Relaxed structures from a DFT study of the reaction Al-N-H* + Ti(NMe2)4 → Al-N-Ti(NMe2)3* + HNMe2 (next cycle's ligand exchange; following N-H* + AlMe3 → N-AlMe2* + CH4 and then N-AlMe2* + NH3 → N-AlMe(NH2)* + CH4 and then N-AlMe(NH2)* + NH3 → N-Al(NH2)2* + CH4; the grafted Al is bonded to one N and two NH2 of the surface) on β-Si3N4(0001) with 6.0 NH2 and 6.0 NH per nm²

They can include metastable forms, forms that only their symmetry keeps from distorting, and reference structures, such as a clean host or a free molecule. Many lattices were held, and may come from another functional. Learned potentials proposed many of the starting structures, and made any amorphous part.

A slab (1 Al, 8 C, 72 H, 75 N, 45 Si and 1 Ti atoms), relaxed in r2SCAN+rVV10 with the first 60 atoms held:
202
Lattice="13.1581 0 0 -6.5791 11.3953 0 0 0 30" pbc="T T F"
H 10.907 0.976 6
H 6.859 1.361 6
H 1.971 1.461 6
H 4.328 4.775 6
H 0.28 5.159 6
H 8.55 5.26 6
H -2.251 8.573 6
H 6.859 8.958 6
H 1.971 9.058 6
H 4.546 1.866 6.36
H -0.657 2.727 6.36
H 9.268 3.005 6.359
H -2.033 5.664 6.36
H 5.922 6.525 6.36
H 2.69 6.803 6.359
H 4.546 9.463 6.36
H -0.657 10.323 6.36
H -3.89 10.602 6.359
N 8.772 0 7.197
Si 10.487 0.212 7.197
Si 7.731 1.378 7.197
Si 1.52 2.207 7.197
N -0.203 2.392 7.197
N 4.609 2.426 7.197
N 8.752 2.779 7.197
N 2.193 3.798 7.197
Si 3.908 4.011 7.197
Si 1.152 5.177 7.197
Si 8.099 6.006 7.197
N -1.97 6.225 7.197
N 6.376 6.19 7.197
N 2.173 6.577 7.197
N -4.386 7.597 7.197
Si -2.672 7.809 7.197
Si 7.731 8.975 7.197
Si 1.52 9.804 7.197
N -0.203 9.989 7.197
N 4.609 10.023 7.197
N -4.406 10.375 7.197
N 4.386 0 8.649
N 10.985 1.02 8.649
N 1.97 1.372 8.649
N 6.782 1.406 8.649
Si 5.059 1.591 8.649
Si -1.152 2.42 8.649
Si 9.251 3.586 8.649
N -2.193 3.798 8.649
N 4.406 4.818 8.649
N 0.203 5.205 8.649
N 8.549 5.171 8.649
Si -1.52 5.39 8.649
Si 5.427 6.218 8.649
Si 2.672 7.384 8.649
N 4.386 7.597 8.649
N -2.173 8.617 8.649
N 1.97 8.969 8.649
N 6.782 9.003 8.649
Si 5.059 9.188 8.649
Si -1.152 10.017 8.649
Si -3.908 11.183 8.649
N 8.769 0 10.123
Si 10.49 0.203 10.092
Si 7.74 1.393 10.1
Si 1.506 2.204 10.103
N -0.215 2.402 10.089
N 4.612 2.404 10.094
N 8.751 2.803 10.097
N 2.191 3.796 10.132
Si 3.911 3.993 10.098
Si 1.155 5.187 10.104
Si 8.088 6.011 10.104
N -1.963 6.216 10.094
N 6.361 6.192 10.095
N 2.184 6.585 10.092
N -4.387 7.603 10.137
Si -2.665 7.802 10.108
Si 7.731 8.989 10.104
Si 1.509 9.805 10.095
N -0.217 9.972 10.103
N 4.611 10.013 10.092
N -4.396 10.386 10.096
N 10.973 1.036 11.519
N 6.794 1.408 11.55
Si 5.078 1.558 11.543
Si -1.17 2.426 11.542
Si 5.412 6.207 11.549
Si 2.68 7.393 11.545
N 1.977 8.97 11.542
N 1.959 1.363 11.553
Si 9.235 3.615 11.561
N -2.201 3.813 11.647
N 4.408 4.796 11.552
N 0.211 5.237 11.561
N 8.525 5.193 11.567
Si -1.513 5.399 11.563
N -2.17 8.59 11.575
N 6.781 9.019 11.556
Si 5.053 9.223 11.582
Si -1.134 9.975 11.585
Si -3.901 11.185 11.559
N 4.392 7.603 11.659
N -2.175 11.363 11.662
N -0.151 2.437 12.913
N 4.555 2.415 12.914
N 8.723 2.758 12.944
N 6.406 6.205 12.938
N -2.043 6.255 12.948
N 2.205 6.51 12.939
N -4.408 10.321 12.949
Si 10.496 0.251 12.986
Si 7.715 1.383 13.017
Si 1.537 2.203 13.011
Si 3.896 3.979 12.992
Si 1.146 5.158 13.018
Si 8.1 6.008 13.041
Si -2.708 7.827 13.041
Si 7.701 8.973 13.013
Si 1.618 9.833 12.992
N -0.097 9.963 12.972
N 4.542 10.072 12.952
N 8.784 0.036 13.167
N 2.191 3.794 13.161
N 8.732 7.61 13.211
H 4.147 1.789 13.609
H 9.505 2.672 13.601
H -0.481 3.125 13.592
H -2.445 5.614 13.633
H 3.01 6.378 13.554
H -3.634 10.24 13.614
H -0.432 10.662 13.642
H 5.944 6.693 13.7
N 10.894 1.276 14.324
H 2.08 7.988 14.342
N 6.716 1.27 14.421
N 2.099 1.391 14.426
N 4.364 4.787 14.437
N 0.15 5.099 14.424
N -2.275 8.741 14.436
N 2.346 8.975 14.379
N 6.624 9.199 14.415
H 11.869 1.5 14.466
N 8.644 5.196 14.455
H 6.653 10.213 14.544
H 1.88 0.415 14.562
H 6.036 2 14.584
H 8.384 4.231 14.598
H 5.362 4.88 14.585
H -0.521 5.846 14.55
H -1.298 8.936 14.601
Al 4.492 9.159 14.586
H 10.456 1.004 15.193
H 7.204 1.024 15.273
H 2.044 1.914 15.29
H 3.929 4.397 15.265
H 0.648 4.913 15.286
H 8.634 5.735 15.312
H -2.76 8.496 15.29
H 6.897 8.821 15.347
H 2.006 9.327 15.274
H 3.943 6.789 15.407
H 5.519 7.084 15.515
N 4.614 7.541 15.504
N 4.497 10.21 16.159
H 5.25 10.882 16.264
H 3.646 10.714 16.378
H -5.048 10.186 16.548
H 1.062 7.517 16.621
H 8.447 7.714 16.625
H 1.079 9.969 16.705
H 5.395 5.509 16.752
H 7.127 6.685 17.238
N 6.696 8.747 17.258
H 2.366 6.6 17.418
C 7.625 7.648 17.376
C -5.73 9.983 17.404
C 1.755 7.503 17.489
N 2.589 8.683 17.537
H 6.757 10.842 17.511
H 3.976 4.821 17.565
Ti 4.627 8.514 17.65
C 1.738 9.842 17.597
C 4.911 5.402 17.722
H 2.307 10.77 17.725
H 5.56 4.761 18.344
H -5.081 9.988 18.297
N 4.667 6.669 18.358
H 1.112 7.405 18.383
H 8.131 7.609 18.361
H 1.029 9.797 18.444
N 4.771 9.427 19.377
H 6.79 8.894 19.642
H 3.321 5.78 19.73
C 4.233 6.404 19.72
H 2.743 9.876 19.727
H 4.012 7.328 20.249
C 5.995 9.428 20.156
C 3.714 9.969 20.204
H 4.999 5.847 20.286
H 6.342 10.45 20.383
H 3.889 11.032 20.443
H 5.829 8.932 21.128
H 3.661 9.444 21.174

A slab (1 Al, 8 C, 72 H, 75 N, 45 Si and 1 Ti atoms), relaxed in r2SCAN+rVV10 with the first 60 atoms held:
202
Lattice="13.1581 0 0 -6.5791 11.3953 0 0 0 30" pbc="T T F"
H 10.907 0.976 6
H 6.859 1.361 6
H 1.971 1.461 6
H 4.328 4.775 6
H 0.28 5.159 6
H 8.55 5.26 6
H -2.251 8.573 6
H 6.859 8.958 6
H 1.971 9.058 6
H 4.546 1.866 6.36
H -0.657 2.727 6.36
H 9.268 3.005 6.359
H -2.033 5.664 6.36
H 5.922 6.525 6.36
H 2.69 6.803 6.359
H 4.546 9.463 6.36
H -0.657 10.323 6.36
H -3.89 10.602 6.359
N 8.772 0 7.197
Si 10.487 0.212 7.197
Si 7.731 1.378 7.197
Si 1.52 2.207 7.197
N -0.203 2.392 7.197
N 4.609 2.426 7.197
N 8.752 2.779 7.197
N 2.193 3.798 7.197
Si 3.908 4.011 7.197
Si 1.152 5.177 7.197
Si 8.099 6.006 7.197
N -1.97 6.225 7.197
N 6.376 6.19 7.197
N 2.173 6.577 7.197
N -4.386 7.597 7.197
Si -2.672 7.809 7.197
Si 7.731 8.975 7.197
Si 1.52 9.804 7.197
N -0.203 9.989 7.197
N 4.609 10.023 7.197
N -4.406 10.375 7.197
N 4.386 0 8.649
N 10.985 1.02 8.649
N 1.97 1.372 8.649
N 6.782 1.406 8.649
Si 5.059 1.591 8.649
Si -1.152 2.42 8.649
Si 9.251 3.586 8.649
N -2.193 3.798 8.649
N 4.406 4.818 8.649
N 0.203 5.205 8.649
N 8.549 5.171 8.649
Si -1.52 5.39 8.649
Si 5.427 6.218 8.649
Si 2.672 7.384 8.649
N 4.386 7.597 8.649
N -2.173 8.617 8.649
N 1.97 8.969 8.649
N 6.782 9.003 8.649
Si 5.059 9.188 8.649
Si -1.152 10.017 8.649
Si -3.908 11.183 8.649
N 8.771 0.001 10.123
Si 10.493 0.2 10.096
Si 7.742 1.394 10.099
Si 1.505 2.206 10.101
N -0.217 2.398 10.091
N 4.614 2.409 10.091
N 8.755 2.801 10.097
N 2.191 3.797 10.13
Si 3.912 3.996 10.099
Si 1.157 5.188 10.101
Si 8.085 6.009 10.105
N -1.965 6.214 10.093
N 6.358 6.191 10.103
N 2.185 6.587 10.095
N -4.388 7.601 10.134
Si -2.666 7.799 10.104
Si 7.731 8.988 10.102
Si 1.51 9.806 10.095
N -0.216 9.976 10.098
N 4.61 10.008 10.097
N -4.398 10.386 10.093
N 10.982 1.016 11.535
N 6.797 1.416 11.549
Si 5.08 1.564 11.539
Si -1.17 2.414 11.547
N 1.97 8.971 11.544
Si -3.899 11.192 11.55
N 1.956 1.367 11.551
Si 9.24 3.614 11.561
N -2.197 3.807 11.646
N 4.407 4.796 11.558
N 0.213 5.234 11.554
N 8.526 5.19 11.565
Si -1.51 5.393 11.558
Si 5.414 6.205 11.566
Si 2.676 7.394 11.553
N -2.168 8.592 11.565
N 6.782 9.019 11.553
Si 5.052 9.212 11.587
Si -1.144 9.983 11.57
N -2.177 11.372 11.645
N 4.389 7.597 11.662
N -0.156 2.426 12.923
N 4.549 2.412 12.911
N 8.737 2.754 12.947
N -2.037 6.253 12.941
N 2.185 6.524 12.95
N -4.391 10.323 12.936
Si 10.501 0.22 13.002
Si 7.724 1.383 13.013
Si 1.534 2.203 13.01
Si 3.89 3.978 12.993
Si 1.144 5.16 13.013
Si 8.103 6.008 13.039
N 6.407 6.202 12.96
Si -2.7 7.824 13.028
Si 7.717 8.977 12.999
Si 1.592 9.838 12.986
N -0.117 9.989 12.955
N 4.536 10.033 12.974
N 8.783 0.032 13.159
N 2.186 3.794 13.159
N 8.743 7.609 13.199
H 4.135 1.785 13.601
H 9.517 2.661 13.605
H -0.482 3.124 13.596
H -2.454 5.614 13.62
H 2.954 6.457 13.619
H -3.617 10.237 13.599
H -0.448 10.693 13.62
H 5.961 6.652 13.762
N 10.899 1.217 14.362
N 6.718 1.28 14.417
N 2.106 1.392 14.423
N 0.133 5.078 14.404
N 8.681 5.2 14.444
N -2.256 8.743 14.418
N 2.25 9.021 14.413
N 6.678 9.203 14.415
H 11.875 1.458 14.477
H 6.028 2.009 14.548
N 4.374 4.75 14.455
H -0.541 5.822 14.529
H 1.964 8.045 14.467
H -1.275 8.952 14.546
H 1.894 0.413 14.551
H 8.417 4.237 14.599
H 5.372 4.775 14.619
Al 4.536 9.08 14.598
H 6.718 10.21 14.584
H 10.517 0.856 15.226
H 4.404 6.542 15.232
H 7.223 1.1 15.276
H 2.037 1.913 15.287
H 3.906 4.362 15.267
H 0.626 4.883 15.266
H 8.677 5.745 15.296
H -2.699 8.465 15.284
H 7.014 8.763 15.289
H 1.933 9.488 15.261
N 4.563 7.505 15.52
H 6.414 5.447 16.235
N 4.619 10.048 16.198
H 2.324 6.795 16.331
H 5.246 10.838 16.295
H -4.094 7.971 16.714
H 3.769 10.31 16.684
H -0.206 6.251 16.838
H -5.007 10.341 16.791
H 0.355 7.934 16.882
H 1.582 4.435 17.025
H 5.484 4.202 17.108
C 6.131 5.092 17.231
N 1.892 6.558 17.219
H 8.004 6.648 17.239
C 0.504 6.944 17.324
Ti 5.205 7.942 17.302
N 7.114 8.551 17.307
C 8.264 7.689 17.428
H 3.229 4.995 17.465
C 2.162 5.193 17.594
C -5.65 9.913 17.589
H 7.049 4.731 17.73
H 6.641 10.565 17.712
N 5.48 6.134 17.984
H 2.323 8.972 17.961
H 0.221 7.008 18.381
H -4.439 7.739 18.433
H -5.063 9.977 18.521
H 1.921 5.042 18.652
N 4.221 8.699 18.78
C 2.899 9.256 18.845
H 2.92 10.36 18.929
H 4.653 4.721 19.323
C 5.204 5.677 19.329
H 2.34 8.884 19.721
H 6.133 5.499 19.898
H 4.599 6.409 19.865
H 6.027 8.641 19.854
C 5.017 9.057 19.934
H 5.11 10.152 20.048
H 4.573 8.673 20.868

A slab (1 Al, 8 C, 72 H, 75 N, 45 Si and 1 Ti atoms), relaxed in r2SCAN+rVV10 with the first 60 atoms held:
202
Lattice="13.1581 0 0 -6.5791 11.3953 0 0 0 30" pbc="T T F"
H 10.907 0.976 6
H 6.859 1.361 6
H 1.971 1.461 6
H 4.328 4.775 6
H 0.28 5.159 6
H 8.55 5.26 6
H -2.251 8.573 6
H 6.859 8.958 6
H 1.971 9.058 6
H 4.546 1.866 6.36
H -0.657 2.727 6.36
H 9.268 3.005 6.359
H -2.033 5.664 6.36
H 5.922 6.525 6.36
H 2.69 6.803 6.359
H 4.546 9.463 6.36
H -0.657 10.323 6.36
H -3.89 10.602 6.359
N 8.772 0 7.197
Si 10.487 0.212 7.197
Si 7.731 1.378 7.197
Si 1.52 2.207 7.197
N -0.203 2.392 7.197
N 4.609 2.426 7.197
N 8.752 2.779 7.197
N 2.193 3.798 7.197
Si 3.908 4.011 7.197
Si 1.152 5.177 7.197
Si 8.099 6.006 7.197
N -1.97 6.225 7.197
N 6.376 6.19 7.197
N 2.173 6.577 7.197
N -4.386 7.597 7.197
Si -2.672 7.809 7.197
Si 7.731 8.975 7.197
Si 1.52 9.804 7.197
N -0.203 9.989 7.197
N 4.609 10.023 7.197
N -4.406 10.375 7.197
N 4.386 0 8.649
N 10.985 1.02 8.649
N 1.97 1.372 8.649
N 6.782 1.406 8.649
Si 5.059 1.591 8.649
Si -1.152 2.42 8.649
Si 9.251 3.586 8.649
N -2.193 3.798 8.649
N 4.406 4.818 8.649
N 0.203 5.205 8.649
N 8.549 5.171 8.649
Si -1.52 5.39 8.649
Si 5.427 6.218 8.649
Si 2.672 7.384 8.649
N 4.386 7.597 8.649
N -2.173 8.617 8.649
N 1.97 8.969 8.649
N 6.782 9.003 8.649
Si 5.059 9.188 8.649
Si -1.152 10.017 8.649
Si -3.908 11.183 8.649
N 8.769 0 10.124
Si 10.49 0.204 10.092
Si 7.74 1.393 10.1
Si 1.506 2.203 10.103
N -0.215 2.402 10.089
N 4.612 2.405 10.094
N 8.751 2.802 10.096
N 2.19 3.796 10.132
Si 3.911 3.993 10.099
Si 1.154 5.187 10.104
Si 8.087 6.011 10.104
N -1.964 6.217 10.093
N 6.36 6.191 10.095
N 2.185 6.585 10.092
N -4.388 7.602 10.135
Si -2.666 7.802 10.107
Si 7.731 8.989 10.107
Si 1.509 9.804 10.096
N -0.217 9.972 10.103
N 4.61 10.013 10.09
N -4.396 10.386 10.096
N 10.971 1.038 11.519
N 6.793 1.41 11.549
Si 5.077 1.559 11.544
Si -1.17 2.426 11.542
Si 5.412 6.205 11.55
Si 2.68 7.393 11.546
N 1.977 8.969 11.543
N 1.96 1.363 11.554
Si 9.235 3.615 11.56
N -2.201 3.813 11.647
N 4.407 4.796 11.555
N 0.21 5.237 11.559
N 8.525 5.192 11.564
Si -1.515 5.4 11.562
N -2.171 8.591 11.574
N 6.781 9.02 11.559
Si 5.056 9.223 11.576
Si -1.135 9.974 11.585
Si -3.9 11.184 11.56
N 4.393 7.603 11.661
N -2.175 11.364 11.661
N -0.153 2.434 12.915
N 4.552 2.415 12.915
N 8.724 2.755 12.942
N 6.406 6.199 12.939
N -2.046 6.258 12.945
N 2.201 6.51 12.941
N 4.534 10.072 12.941
N -4.404 10.321 12.949
Si 10.492 0.25 12.983
Si 7.713 1.382 13.017
Si 1.536 2.201 13.012
Si 3.895 3.98 12.996
Si 1.143 5.157 13.017
Si 8.102 6.01 13.038
Si -2.713 7.829 13.039
Si 7.693 8.981 13.029
Si 1.618 9.832 12.995
N -0.098 9.961 12.973
N 8.781 0.036 13.168
N 2.189 3.793 13.164
N 8.728 7.612 13.208
H 4.141 1.788 13.608
H 9.505 2.669 13.601
H -0.48 3.125 13.593
H -2.452 5.616 13.628
H 3.004 6.378 13.557
H -3.629 10.237 13.613
H -0.436 10.655 13.645
H 5.951 6.699 13.696
N 10.893 1.263 14.33
H 2.081 7.991 14.348
N 6.711 1.272 14.42
N 2.097 1.388 14.427
N 4.363 4.782 14.45
N 0.139 5.092 14.418
N 8.658 5.193 14.444
N -2.278 8.741 14.436
N 2.35 8.977 14.382
N 6.628 9.221 14.426
H 11.867 1.493 14.467
H -0.533 5.839 14.536
H 6.669 10.238 14.536
H 1.889 0.408 14.553
H 6.028 2 14.576
H 8.4 4.227 14.588
H 5.361 4.879 14.595
H -1.3 8.923 14.61
Al 4.532 9.154 14.563
H 10.462 0.98 15.198
H 7.199 1.034 15.274
H 2.027 1.905 15.293
H 3.934 4.38 15.276
H 0.638 4.92 15.282
H 8.661 5.732 15.3
H -2.772 8.497 15.285
H 2.02 9.326 15.282
H 3.983 6.767 15.373
H 6.852 8.841 15.431
H 5.557 7.078 15.492
N 4.647 7.525 15.48
N 4.48 10.167 16.161
H 1.182 7.37 16.323
H 5.205 10.863 16.307
H 3.602 10.623 16.39
H 8.621 7.578 16.661
H 7.203 6.521 16.805
H -4.75 9.925 16.813
H 5.593 5.387 16.891
H 2.51 6.383 16.981
H 1.036 9.762 17.015
N 6.789 8.572 17.056
C 1.855 7.234 17.196
C 7.661 7.432 17.204
H 6.903 10.651 17.419
N 2.625 8.412 17.5
C 7.525 9.75 17.465
Ti 4.651 8.441 17.587
H 4.202 4.69 17.741
C 1.744 9.496 17.836
C 5.095 5.337 17.861
H 1.196 6.94 18.034
H 2.297 10.4 18.104
N 4.741 6.637 18.35
H 7.931 7.215 18.254
H 10.662 0.095 18.372
H -5.243 9.687 18.495
H 5.771 4.801 18.551
H 1.096 9.254 18.699
N 4.903 9.681 19.076
C 4.638 11.087 19.222
H 12.152 0.276 19.312
H 3.127 5.85 19.471
C 4.005 6.505 19.595
H 3.644 7.474 19.947
H 6.017 8.184 20.058
H 4.05 11.301 20.131
C 5.681 9.212 20.209
H 4.632 6.063 20.388
H 6.576 9.837 20.361
H 5.1 9.252 21.146

A slab (1 Al, 8 C, 72 H, 75 N, 45 Si and 1 Ti atoms), relaxed in r2SCAN+rVV10 with the first 60 atoms held:
202
Lattice="13.1581 0 0 -6.5791 11.3953 0 0 0 30" pbc="T T F"
H 10.907 0.976 6
H 6.859 1.361 6
H 1.971 1.461 6
H 4.328 4.775 6
H 0.28 5.159 6
H 8.55 5.26 6
H -2.251 8.573 6
H 6.859 8.958 6
H 1.971 9.058 6
H 4.546 1.866 6.36
H -0.657 2.727 6.36
H 9.268 3.005 6.359
H -2.033 5.664 6.36
H 5.922 6.525 6.36
H 2.69 6.803 6.359
H 4.546 9.463 6.36
H -0.657 10.323 6.36
H -3.89 10.602 6.359
N 8.772 0 7.197
Si 10.487 0.212 7.197
Si 7.731 1.378 7.197
Si 1.52 2.207 7.197
N -0.203 2.392 7.197
N 4.609 2.426 7.197
N 8.752 2.779 7.197
N 2.193 3.798 7.197
Si 3.908 4.011 7.197
Si 1.152 5.177 7.197
Si 8.099 6.006 7.197
N -1.97 6.225 7.197
N 6.376 6.19 7.197
N 2.173 6.577 7.197
N -4.386 7.597 7.197
Si -2.672 7.809 7.197
Si 7.731 8.975 7.197
Si 1.52 9.804 7.197
N -0.203 9.989 7.197
N 4.609 10.023 7.197
N -4.406 10.375 7.197
N 4.386 0 8.649
N 10.985 1.02 8.649
N 1.97 1.372 8.649
N 6.782 1.406 8.649
Si 5.059 1.591 8.649
Si -1.152 2.42 8.649
Si 9.251 3.586 8.649
N -2.193 3.798 8.649
N 4.406 4.818 8.649
N 0.203 5.205 8.649
N 8.549 5.171 8.649
Si -1.52 5.39 8.649
Si 5.427 6.218 8.649
Si 2.672 7.384 8.649
N 4.386 7.597 8.649
N -2.173 8.617 8.649
N 1.97 8.969 8.649
N 6.782 9.003 8.649
Si 5.059 9.188 8.649
Si -1.152 10.017 8.649
Si -3.908 11.183 8.649
N 8.77 -0.001 10.123
Si 10.491 0.203 10.093
Si 7.741 1.393 10.1
Si 1.507 2.204 10.103
N -0.215 2.401 10.089
N 4.612 2.406 10.093
N 8.753 2.801 10.095
N 2.191 3.797 10.132
Si 3.911 3.994 10.101
Si 1.154 5.187 10.103
Si 8.087 6.011 10.103
N -1.964 6.217 10.093
N 6.359 6.191 10.096
N 2.184 6.585 10.092
N -4.389 7.603 10.137
Si -2.666 7.803 10.107
Si 7.73 8.989 10.109
Si 1.509 9.804 10.096
N -0.217 9.972 10.103
N 4.611 10.011 10.091
N -4.397 10.386 10.096
N 10.975 1.034 11.521
N 6.795 1.411 11.548
Si 5.079 1.559 11.542
Si -1.169 2.424 11.542
Si 2.678 7.391 11.546
N 1.975 8.968 11.543
N 1.961 1.364 11.552
Si 9.238 3.614 11.558
N -2.199 3.813 11.645
N 4.407 4.795 11.56
N 0.209 5.236 11.558
N 8.525 5.191 11.562
Si -1.515 5.4 11.561
Si 5.413 6.204 11.551
N -2.172 8.592 11.574
N 6.781 9.022 11.563
Si 5.053 9.219 11.579
Si -1.135 9.975 11.584
Si -3.898 11.186 11.558
N 4.391 7.6 11.66
N -2.173 11.364 11.659
N -0.151 2.433 12.914
N 4.553 2.412 12.915
N 8.733 2.75 12.939
N 6.406 6.196 12.94
N -2.049 6.257 12.943
N 2.195 6.509 12.941
N 4.53 10.065 12.944
N -4.398 10.323 12.947
Si 10.495 0.246 12.985
Si 7.717 1.382 13.015
Si 1.538 2.201 13.011
Si 3.898 3.977 13.001
Si 1.14 5.152 13.016
Si 8.103 6.007 13.036
Si -2.714 7.829 13.04
Si 7.697 8.986 13.029
Si 1.617 9.834 12.992
N -0.099 9.965 12.972
N 8.783 0.036 13.166
N 2.192 3.793 13.165
N 8.725 7.613 13.211
H 4.141 1.783 13.606
H 9.514 2.661 13.597
H -0.476 3.127 13.591
H -2.461 5.615 13.623
H 2.995 6.383 13.56
H -3.624 10.239 13.612
H -0.435 10.662 13.642
H 5.952 6.698 13.698
N 10.899 1.251 14.336
H 2.068 7.992 14.342
N 6.715 1.278 14.417
N 2.102 1.389 14.425
N 0.126 5.072 14.407
N 8.671 5.177 14.429
N -2.278 8.74 14.436
N 2.342 8.976 14.381
N 6.631 9.255 14.429
H 11.873 1.491 14.461
N 4.37 4.758 14.47
H -0.548 5.816 14.53
H 6.653 10.273 14.522
H 1.897 0.41 14.556
H 6.027 2.004 14.562
H 8.416 4.208 14.553
H 5.368 4.853 14.616
H -1.3 8.93 14.601
Al 4.498 9.147 14.57
H 10.492 0.938 15.206
H 4.102 6.681 15.244
H 7.208 1.063 15.275
H 2.04 1.908 15.29
H 3.947 4.324 15.284
H 0.614 4.885 15.275
H 8.651 5.7 15.293
H -2.761 8.487 15.289
H 2.012 9.316 15.285
N 4.681 7.492 15.428
H 6.856 8.888 15.401
H 5.624 7.121 15.481
H 2.447 6.369 16.11
H 0.992 7.381 16.156
H 8.379 7.54 16.206
N 4.454 10.134 16.176
H 5.196 10.812 16.313
H 3.596 10.586 16.475
H 7.071 6.453 16.766
C 1.839 7.002 16.763
H -4.83 9.881 16.949
C 7.62 7.374 17.004
N 6.722 8.495 17.131
N 2.599 8.061 17.374
H 1.376 6.335 17.518
H 0.812 9.196 17.534
Ti 4.617 8.311 17.563
C 7.473 9.63 17.615
H 6.847 10.524 17.692
H 3.432 5.448 17.799
H 8.196 7.167 17.923
H 11.536 0.042 18.235
C 1.67 8.859 18.152
H 4.789 4.557 18.516
C 4.167 5.467 18.604
N 4.976 6.658 18.55
H -5.249 9.463 18.619
H 2.157 9.74 18.57
H 1.225 8.291 18.99
N 4.511 9.55 19.079
C 4.61 10.986 19.165
H 6.723 5.723 19.318
H 10.217 0.056 19.419
C 6.044 6.568 19.521
H 6.628 7.49 19.541
H 3.617 5.375 19.559
H 5.312 11.291 19.96
H 3.926 7.975 20.351
C 4.124 9.045 20.387
H 5.639 6.407 20.535
H 3.208 9.546 20.745
H 4.904 9.236 21.143
